Calculations on HfZrSi$_2$SeS in Imm2, #44 with DFT-PBEsol yield a Hf–neighbour distance averaged over the 9 closest atoms of 2.758 Å.